First-principles data

MgSc6S8 (Fm-3m), (100) surface by r2SCAN meta-GGA => r2SCAN molecular adsorption energy of CO2 -1.23 eV
C36 Laves phase MgNi2 (10-10) by r2SCAN meta-GGA => r2SCAN molecular adsorption energy of CO2 -1.68 eV